First-principles data

We ran r2SCAN on r2SCAN+rVV10 geometries on a surface O atom (bonded to 3 Hf, and to Al of the adsorbate; 3.1 Å below the adsorbate-free surface's top heavy atom) beside intact adsorbed AlMe3 on F-terminated amorphous HfO₂ (6.7 F nm⁻²) (coverage 0.84 per nm²) (remark: one small patch, and a learned potential made the glass; the surface is metastable, as it has a lower form) and found that its Bader effective charge of oxygen in the ground state is -1.47 e and its Bader charge on O in the core-hole state, including the charge of the hole is -0.89 e.